First-principles data

At the HSE06 on r2SCAN geometries level, an O atom (bonded to 2 In and 1 Zn; 1.51 Å from the defect) at interstitial H (charge +1; as a hydroxyl; nearest metals Ga at 2.3 Å, Ga at 2.3 Å, Zn at 2.5 Å, In at 2.9 Å and In at 3.0 Å) in amorphous InGaZnO4 with a low mass density of 5.53 g cm⁻³ (remark: such values missed their lab check; a learned potential made the glass; includes a lasting rearrangement of the glass) shows a nuclear quadrupole coupling constant C_Q of ¹⁷O of 3.29 MHz.